Simulation summary

compound	symmetry	experimental value	method	result
LiTi2In3	P4/mmm	-	r2SCAN meta-GGA	mass per unit volume 6.62 g/cm^3; E<sub>compound</sub> − E<sub>competing</sub> phases 31 meV atom⁻¹; atomisation energy per atom 3.29 eV atom⁻¹; electronic DOS g(E<sub>F</sub>) 0.54 per eV per atom
NaBiTe2	R-3m	-	r2SCAN+rVV10	mass per unit volume 6.26 g/cm^3; E<sub>compound</sub> − E<sub>competing</sub> phases -62 meV atom⁻¹; atomisation energy per atom 2.82 eV atom⁻¹
Cs4MgP2	R-3m	-	r2SCAN+rVV10	mass per unit volume 3.26 g/cm^3; E<sub>compound</sub> − E<sub>competing</sub> phases 82 meV atom⁻¹; atomisation energy per atom 2.18 eV atom⁻¹
SbOCl	P4/nmm	SbOCl (P21/c): density 4.36 g/cm³ (single crystal, X-ray density from cell, X-ray diffraction)	r2SCAN meta-GGA	mass per unit volume 5.22 g/cm^3; E<sub>compound</sub> − E<sub>competing</sub> phases 65 meV atom⁻¹; atomisation energy per atom 3.45 eV atom⁻¹
LaBi<sub>3</sub>S<sub>6</sub>	P2<sub>1</sub>/m, #11	-	r2SCAN+rVV10	mass per unit volume 6.33 g/cm^3; E<sub>compound</sub> − E<sub>competing</sub> phases 21 meV atom⁻¹; atomisation energy per atom 3.99 eV atom⁻¹
LuSeF	P4/nmm, #129	-	r2SCAN meta-GGA	mass per unit volume 8.99 g/cm^3; E<sub>compound</sub> − E<sub>competing</sub> phases 77 meV atom⁻¹; atomisation energy per atom 5.62 eV atom⁻¹
ZrRhSi	Pnma, #62	-	r2SCAN meta-GGA	mass per unit volume 7.69 g/cm^3; E<sub>compound</sub> − E<sub>competing</sub> phases -81 meV atom⁻¹; atomisation energy per atom 6.43 eV atom⁻¹; electronic DOS g(E<sub>F</sub>) 0.61 per eV per atom
Ba<sub>3</sub>CaTi<sub>4</sub>O<sub>12</sub>	Cm, #8	-	r2SCAN meta-GGA	mass per unit volume 5.45 g/cm^3; atomisation energy per atom 6.45 eV atom⁻¹